r2SCAN run on titanium carbide [Fm-3m], 1/6[-1-12](111) slip finished: slip vector length = 1.767 Å
r2SCAN+rVV10 run on wurtzite GaN with Zn on 12.5% of the cation sites and Hf on 12.5% of the cation sites, stress-free, one quasi-random Ga36Zn6Hf6N48 cell, single domain (remark: not checked against measurements) finished: piezoelectric constant e33 = 1.47 C/m², piezoelectric constant e31 = -0.57 C/m², piezoelectric constant e15 = -0.28 C/m², piezoelectric constant e31,f of a clamped film = -1.15 C/m²
optB88-vdW//rev-vdW-DF2 run on the reaction C2H2* → CHC* + H* on Ni/Si-terminated NiSi(111) precovered with 13.0 Si per nm², 1.16 nm² cell (remark: not checked against measurements) finished: reaction energy (each species adsorbed separately) = 0.51 eV
DD-RSH-CAM run on HfZrO4 [Cmmm], Y on Hf's site (remark: a lower state may be missing; a further charge may be stable; this method missed its lab check) finished: lowest stable charge = -1 e
r2SCAN run on a-InGaZnO4 obtained at a quenching rate of 3 K ps⁻¹, In atom (bonded to 6 O; 3.66 Å from the defect) at interstitial H (charge -1; as H on metal; nearest metals Zn at 1.8 Å, In at 2.0 Å, Zn at 2.1 Å, Ga at 3.1 Å and Ga at 3.4 Å) (remark: such values missed their lab check, which had only other elements; a learned potential made the glass; usually not the lowest form at this charge; includes a lasting rearrangement of the glass) finished: quadrupole coupling C_Q of ¹¹⁵In = -229 MHz, field-gradient asymmetry η = 0.56
DD-r2SCAN run on monoclinic zirconia, chlorine-fluorine pair (Cl_O–F_O), in its lowest form at each charge (remark: not checked against measurements) finished: relaxation volume (charge +2, Fermi level at the valence band top) = 1.1 Å³, relaxation volume (charge +2, Fermi level at the conduction band bottom) = 1.7 Å³, slope of the formation energy with tensile biaxial strain in the (001) plane (charge +2, Fermi level at the valence band top) = -204 meV/%, slope of the formation energy with tensile strain under uniaxial stress along [100] (charge +2, Fermi level at the valence band top) = 70 meV/%
r2SCAN+rVV10 run on SiCl4 adsorbed on Si(110), with one H on each top Si atom, coverage 0.80 per nm², intact finished: net Bader charge on the adsorbate = -0.01 e, vacuum level shift on adsorption = -0.03 eV
RPBE run on the fcc Cu(111) / 12 C atoms per nm² / fcc Cu(111) junction, listed from the bottom up, close-packed rows parallel, the two leads twinned (remark: the same calculation in r2SCAN missed its lab check; an idealized interface; the parted faces rebuild; a lower structure may exist) finished: work of separation (at the weakest cut) = 1.45 J/m²